First-principles data

According to r2SCAN+rVV10, a-Ge₂₁As₅Se₇₄ (at.%) (remark: a learned potential made the glass) has a mass per unit volume of 4.212 g/cm^3, an elastic modulus of 13.4 GPa, a mean number of nearest neighbours of 2.47, a mean bond length of 2.382 Å and a ΔEf of -0.123 eV/atom.
According to r2SCAN+rVV10, a-Ge₅Te₈₅Se₁₀ (at.%) (remark: a learned potential made the glass) has a mass per unit volume of 5.582 g/cm^3, an elastic modulus of 18.4 GPa, a mean number of nearest neighbours of 2.34, a mean bond length of 2.776 Å and a ΔEf of 0.0993 eV/atom.
At the r2SCAN+rVV10 level, a-ZnO–In₂O₃–Ga₂O₃ (80.2 mol% ZnO, 12 mol% In₂O₃, 7.8 mol% Ga₂O₃) (remark: a learned potential made the glass) shows a mass per unit volume of 5.786 g/cm^3, an elastic modulus of 94.1 GPa, an average cation coordination number of 4.41, a mean bond length of 2.011 Å and a ΔEf of -1.65 eV/atom.
According to r2SCAN with HSE06's shift, a-Ge₃₅Te₄₀S₂₅ (at.%) (remark: a learned potential made the glass) has a refractive index at 1550 nm of 3.577.
According to r2SCAN+rVV10, a-Ta0.23Nb0.05Te0.72O2.14 (remark: a learned potential made the glass) has a mass per unit volume of 5.990 g/cm^3, an elastic modulus of 57.6 GPa, an average cation coordination number of 4.52, a mean bond length of 1.965 Å and a ΔEf of -1.69 eV/atom.
According to r2SCAN with HSE06's shift, a-Ge₂₈Sb₃₄Se₃₈ (at.%) (remark: a learned potential made the glass; this method failed a lab check: Tauc gap, between like materials) has a theoretical Tauc gap of 0.499 eV.
At the r2SCAN with HSE06's shift level, a-Ga₁₇Sb₃₂Te₅₁ (at.%) (remark: a learned potential made the glass; this method failed a lab check: Tauc gap, between like materials) shows a theoretical Tauc gap of 0.738 eV.
At the r2SCAN with HSE06's shift level, a-(BaO)₀.₄₅(TeO₂)₀.₅₅ (remark: a learned potential made the glass) shows a theoretical Tauc gap of 3.88 eV and a refractive index at 633 nm of 1.900.
According to r2SCAN with HSE06's shift, amorphous Si61Ge34Zn5 oxide (remark: a learned potential made the glass) has a theoretical Tauc gap of 5.55 eV and a refractive index at 633 nm of 1.532.
At the r2SCAN meta-GGA level, a-Al₀.₈₇Ba₀.₁₃O₀.₇₄₈N₀.₄₅₈ (remark: a learned potential made the glass) shows an ε(0) of 10.5.
According to HSE06 hybrid DFT, a-As₃₉Sb₆Se₅₅ (at.%) (remark: a learned potential made the glass) has a theoretical electronic gap not counting tail states of 2.09 eV.
At the r2SCAN+rVV10 level, amorphous C43H32B25 at 2.374 g/cm³ (remark: a learned potential made the glass) shows an elastic modulus of 311 GPa, a mean number of nearest neighbours of 4.04, a mean bond length of 1.577 Å, a ΔEf of 0.287 eV/atom and a hydrostatic stress (compression positive) of 21 GPa.
At the r2SCAN meta-GGA level, a-Si₈₈H₁₂ (2.099 g/cm3) (remark: a learned potential made the glass) shows an ε(0) of 13.4.
According to r2SCAN meta-GGA, amorphous Ge36S33Se31 (remark: a learned potential made the glass) has an ε(0) of 8.83.
At the r2SCAN meta-GGA level, a-(Al₂O₃)₀.₂₀₅(ZnO)₀.₃₉₇(In₂O₃)₀.₁₆₄(SiO₂)₀.₂₃₃ (remark: a learned potential made the glass) shows an ε(0) of 10.1.
At the r2SCAN with HSE06's shift level, a-Ge₃₇Si₂₄Se₃₉ (at.%) (remark: a learned potential made the glass) shows a refractive index at 1550 nm of 3.679.
At the r2SCAN+rVV10 level, a-(SnO₂)₀.₆₂₈(MgO)₀.₁₆(ZnO)₀.₁₄₉(In₂O₃)₀.₀₆₄ (remark: a learned potential made the glass) shows a mass per unit volume of 6.159 g/cm^3, an elastic modulus of 113 GPa, an average cation coordination number of 5.48, a mean bond length of 2.066 Å and a ΔEf of -1.88 eV/atom.
According to r2SCAN meta-GGA, a-Zr₀.₄₆La₀.₂₁Si₀.₁₇Ba₀.₁₆O₀.₈₈₆N₀.₅₆₆ (remark: a learned potential made the glass) has an ε(0) of 20.0.
At the r2SCAN with HSE06's shift level, amorphous In55Sn45 oxide (remark: a learned potential made the glass) shows a refractive index at 633 nm of 2.094.
According to r2SCAN+D3, a-Ge₁₇Te₈₃ (at.%) (remark: a learned potential made the glass) has a formation energy E_f of 0.0778 eV/atom.
At the r2SCAN+rVV10 level, a-Sn₁₂Ge₂₁Se₆₇ (at.%) (remark: a learned potential made the glass) shows a mass per unit volume of 4.478 g/cm^3, an elastic modulus of 17.4 GPa, a mean number of nearest neighbours of 2.63, a mean bond length of 2.445 Å and a ΔEf of -0.230 eV/atom.
According to r2SCAN meta-GGA, a-Si₀.₅Ca₀.₂₆Y₀.₂₄O₀.₆₉₅N₀.₆₁₇ (remark: a learned potential made the glass) has an ε(0) of 11.9.
At the r2SCAN+rVV10 level, a-Hf₀.₅₈Y₀.₃₃Si₀.₀₉O₁.₂₈₉N₀.₃₆₄ (remark: a learned potential made the glass) shows a mass per unit volume of 7.710 g/cm^3, an elastic modulus of 133 GPa, an average cation coordination number of 6.04, a mean bond length of 2.175 Å and a ΔEf of -3.24 eV/atom.
At the r2SCAN with HSE06's shift level, a-Ge₄₃Te₁₇Se₄₀ (at.%) (remark: a learned potential made the glass) shows a refractive index at 1550 nm of 3.330.
According to r2SCAN+rVV10, amorphous Si78H22 at 2.140 g/cm³ (remark: a learned potential made the glass) has an elastic modulus of 89.8 GPa, a mean number of nearest neighbours of 4.00, a mean bond length of 2.338 Å, a ΔEf of 0.221 eV/atom and a hydrostatic stress (compression positive) of 2.1 GPa.
At the r2SCAN with HSE06's shift level, a-(Nb₂O₅)₀.₅₀₄(Ta₂O₅)₀.₁₇₆(ZrO₂)₀.₃₁₉ (remark: a learned potential made the glass) shows a theoretical Tauc gap of 4.32 eV and a refractive index at 633 nm of 2.119.
According to r2SCAN with HSE06's shift, a-(Ta₂O₅)₀.₂₉₉(TiO₂)₀.₄₀₃(PbO)₀.₂₉₉ (remark: a learned potential made the glass) has a theoretical Tauc gap of 4.03 eV and a refractive index at 633 nm of 2.214.
At the r2SCAN with HSE06's shift level, a-C₂₉H₂₈Si₂₇N₁₆ (2.484 g/cm3) (remark: a learned potential made the glass; this method failed a lab check: refractive index) shows a refractive index at 633 nm of 2.178.
According to r2SCAN with HSE06's shift, amorphous Ta77Zr23 oxide (remark: a learned potential made the glass) has a theoretical Tauc gap of 4.64 eV and a refractive index at 633 nm of 2.123.
According to r2SCAN with HSE06's shift, a-HfO₂–SiO₂ (90 mol% HfO₂, 10 mol% SiO₂) (remark: a learned potential made the glass) has a theoretical Tauc gap of 5.64 eV and a refractive index at 633 nm of 2.034.
At the r2SCAN meta-GGA level, Co₇₅Nb₁₃Si₁₂ metallic glass (at.%) (remark: a learned potential made the glass) shows a mass per unit volume of 8.373 g/cm^3, a mean number of nearest neighbours of 12.4, a mean bond length of 2.561 Å and a ΔEf of -0.0353 eV/atom.
At the r2SCAN with HSE06's shift level, amorphous Al68Y32 oxide (remark: a learned potential made the glass) shows a theoretical Tauc gap of 5.79 eV and a refractive index at 633 nm of 1.781.